* second transition state in the aqueous oxidation of the Si-Si bond of SiH(OH)-Si on an edge of a ten-atom cage cut from silicon and capped with H, as on a (100) face (a cluster model of silicon) by ClO⁻, 3 further explicit waters, etchant at 1 mol/L, multistep oxidation; at this point: Si-O forms, Si-Si breaks and O-Cl breaks: ωB97M-V/SMD//B3LYP-D4 Si-Si Wiberg bond order (bond to the leaving group) 0.74, intrinsic atomic orbital charge on the central Si 0.86 e, intrinsic atomic orbital charge on the leaving Si 0.00 e
* second transition state in the aqueous cleavage of the Si-Si bond of SiH(OSiH3)2-SiH3 (a cluster model of silicon's native oxide) by HF2⁻ with NH4⁺, 3 further explicit waters, etchant at 1 mol/L, its parts already together, associative path; at this point: Si-Si breaks and 2 H transfers: ωB97M-V/SMD//B3LYP-D4 Si-Si Wiberg bond order (bond to the leaving group) 0.40, intrinsic atomic orbital charge on the central Si 1.55 e, intrinsic atomic orbital charge on the leaving Si -0.15 e
* the first intermediate in the aqueous cleavage of the Si-Si bond of SiH(NH2)2-SiH3 (a cluster model of silicon-rich nitride) by water, 3 further explicit waters, in pure water, associative path; at this point: adduct: ωB97M-V/SMD//B3LYP-D4 Si-Si Wiberg bond order (bond to the leaving group) 0.92, intrinsic atomic orbital charge on the central Si 1.15 e, intrinsic atomic orbital charge on the leaving Si 0.28 e, Si-O Wiberg bond order (new bond) 0.57
* the first intermediate in the aqueous oxidation of the Si-Si bond of Si(OH)3-Si(SiH3)2GeH3 (a cluster model of SiGe) by peracetic acid, 3 further explicit waters, etchant at 1 mol/L, multistep oxidation; at this point: adduct: ωB97M-V/SMD//B3LYP-D4 Si-Si Wiberg bond order (bond to the leaving group) 0.78, intrinsic atomic orbital charge on the central Si 1.57 e, intrinsic atomic orbital charge on the leaving Si -0.22 e
* the first transition state in the aqueous cleavage of the Si-Si bond of SiF3-SiH2PH2 (a cluster model of phosphorus-doped silicon) by water, 3 further explicit waters, in pure water, associative path; at this point: Si-O forms and H transfer: ωB97M-V/SMD//B3LYP-D4 Si-Si Wiberg bond order (bond to the leaving group) 0.88, intrinsic atomic orbital charge on the central Si 1.66 e, intrinsic atomic orbital charge on the leaving Si 0.29 e, Si-O Wiberg bond order (forming bond) 0.24